Formula	System	Functional	Remark	Net Ir growth per cycle (100 °C) [atoms/nm²]
thermal ALD of Ir on Ir(111) from Ir(CH2CHCH2)3, then H2O	doses: 10 Pa for 2 s then 100 Pa for 10 s, with 5 s purges	a mean-field microkinetic model on rev-vdW-DF2 (worse than guessing on published processes)	this model missed its lab check; the precursor already loosens a ligand as it lands; the model has no sink for the precursor's carbon, so any that stays limits growth; no growth of Ir, with solid C favoured; that may be false, as this functional puts deposition too far uphill	0.00